When thortveitite-type cadmium pyrovanadate is calculated with the Bethe-Salpeter equation (on r²SCAN's bands), the Bethe-Salpeter binding energy Eb of the first singlet exciton is 1.243 eV, the energy of the first bright exciton relative to the lowest singlet exciton is 0.000 meV, the first bright exciton's total oscillator strength is 0.13 per nm³ and the exciton singlet–triplet splitting is 131.9 meV.
When Hg3TiSe2F6 in P-3m1 is calculated with r²SCAN+D4, the total magnetic moment per atom is 0.00 Bohr magnetons per atom.
We ran DFT-r2SCAN on potassium tetrafluoroaluminate in P21/c, #14 and found that its total magnetic moment per atom is 0.00 Bohr magnetons per atom.
When cesium arsenate in Pnma, #62 is calculated with r²SCAN+rVV10, the lowest zone-centre optical mode frequency is 32 cm⁻¹ and the highest zone-centre vibrational frequency including the LO shift is 823 cm⁻¹.
We ran r²SCAN+D4 on La2GeCl2 in R-3m, #166 (temperature: 300) and found that its lattice thermal conductivity along the most conductive direction at 300 K (dispersion-corrected r2SCAN) is 7.2 W/m·K, its r2SCAN BTE phonon thermal conductivity κph in the direction of poorest heat conduction at 300 K is 0.70 W/m·K, its lattice thermal conductivity anisotropy κ_max/κ_min at 300 K (dispersion-corrected r2SCAN) is 10.3, its isotope-pure κph at T = 300 K, averaged over directions (BTE, r2SCAN) is 5.12 W/m·K, its mean relative phonon linewidth at 300 K (dispersion-corrected r2SCAN) is 1.2 % and its relative coherence contribution to the lattice thermal conductivity at 300 K (BTE, r2SCAN) is 1 %.
We ran r²SCAN+rVV10 on LuPdZn intermetallic in Pnma, #62 and found that its formation energy from the elements is -0.77 eV per atom.
When CaHg2TiCl6 in Fm-3m is calculated with r²SCAN+rVV10, the formation energy from the elements is -1.65 eV per atom.
When Li3MoO4(OH) in Cc, #9 is calculated with r²SCAN+rVV10, the ρ is 3.69 g/cm3 and the cohesive energy is 4.84 eV per atom.